Crystal  System  Method  Remark  Core-level Al 2p3/2 binding energy (from the vacuum level of the adsorbate-free surface, calibrated to one measured line) [eV]
pristine (0001) facet of α-phase Al2O3  surface Al atom (bonded to H and 3 O; 0.5 Å above the adsorbate-free surface's top heavy atom) beside reacted Si2H6 (split into H5Si2 (on O) and H (on Al)), surface coverage 0.73 nm⁻²  PBEsol ΔSCF on r²SCAN+rVV10 geometries  its lab check passed, but had no case like this; its calibration, in a metal, may not carry over; other products may be lower  78.36